Computed values

Q: What does r²SCAN give for substitutional Ga (Ga_{Ti}) in hcp titanium (1 in every 36 substituted)?
A: The density of states within about 0.4 eV of the Fermi energy is 1.107 states/eV per atom.

Task: estimate the LDA result for a neutral Zn interstitial (Zn_{i}) in Ba3Pt4Zn7 in P-1, No. 2 (periodic cell with 28 atoms).
Answer: density of states within about 0.4 eV of the Fermi energy 0.425 states/eV per atom

Q: What does HSE06 give for Cu incorporated on the Ag sublattice (Cu_{Ag}) in HfPd6Ag in P4/mmm, No. 123 (1 in every 4 substituted)?
A: The density of states within about 0.4 eV of the Fermi energy is 0.536 states/eV per atom.

Q: What does vdW-DF2 give for a neutral missing Zn atom (V_{Zn}) in ZrZnGa2 in P4/mmm, No. 123 (periodic cell with 32 atoms)?
A: The density of states within about 0.4 eV of the Fermi energy is 0.283 states/eV per atom.

Q: What does rMS-RPBEl give for a neutral missing Pt atom (V_{Pt}) (next to 2 Ir and 10 Pt) in IrPt7 in Fm-3m, No. 225 (periodic cell with 32 atoms)?
A: The density of states within about 0.4 eV of the Fermi energy is 1.409 states/eV per atom.

Q: What does r2SCAN+SOC give for Ba3Cu6Si2Ge in C2/m, No. 12?
A: The density of states within about 0.4 eV of the Fermi energy is 0.390 states/eV per atom.

Task: estimate the HSE03 result for In incorporated on the Ge sublattice (In_{Ge}) in Sr2Ir2GaGe in P4mm, No. 99 (1 in every 4 substituted).
Answer: density of states within about 0.4 eV of the Fermi energy 0.400 states/eV per atom

Q: What does r²SCAN give for a neutral missing Y atom (V_{Y}) (next to 12 Ir, 1 Y and 3 Zr) in Y3ZrIr8 in Cm, No. 8 (periodic cell with 36 atoms) (remark: doubtful: the average over energy may be far from the value at the Fermi level itself, and can even change the other way)?
A: The density of states within about 0.4 eV of the Fermi energy is 0.742 states/eV per atom.

Q: What does r²SCAN give for V5Al3 in C2/m, No. 12?
A: The density of states within about 0.4 eV of the Fermi energy is 0.809 states/eV per atom.

Task: estimate the GGA-PBEsol result for Zn incorporated on the Al sublattice (Zn_{Al}) (4-fold site) in Y2Cu4GaAl3 in C222, No. 21 (1 in every 9 substituted).
Answer: density of states within about 0.4 eV of the Fermi energy 0.506 states/eV per atom

Task: estimate the GGA-PBEsol result for Cd substituting for Li in Li2BaMg2Si2 in R-3m (1 in 14).
Answer: density of states within about 0.4 eV of the Fermi energy 0.192 states/eV per atom

Task: estimate the HSE12s result for Ca2Pt2In3Sn in Cm, No. 8.
Answer: density of states within about 0.4 eV of the Fermi energy 0.304 states/eV per atom

Task: estimate the r²SCAN result for W3Mo5N4 in Pmm2, No. 25.
Answer: density of states within about 0.4 eV of the Fermi energy 0.609 states/eV per atom

Q: What does r2SCAN+rVV10 give for In incorporated on the Sn sublattice (In_{Sn}) (6-fold site) in LaRh6Sn4 in P-6m2, No. 187 (x_In = 25%)?
A: The density of states within about 0.4 eV of the Fermi energy is 0.514 states/eV per atom.

Q: What does r²SCAN give for La3Co2Ni4 in C2/m?
A: The density of states within about 0.4 eV of the Fermi energy is 0.829 states/eV per atom.

Task: estimate the HSE06 result for molybdenum diphosphide (MoP2) in Cmc2_1, No. 36.
Answer: density of states within about 0.4 eV of the Fermi energy 0.120 states/eV per atom